Simulation summary

When the gas-phase dissociative ionization e⁻ + PHEt → PH + C2H5⁺ + 2 e⁻ is calculated with ωB97M-V//ωB97X-D3(BJ) (remark: not checked against measurements), the thermodynamic threshold energy at 0 K is 10.79 eV.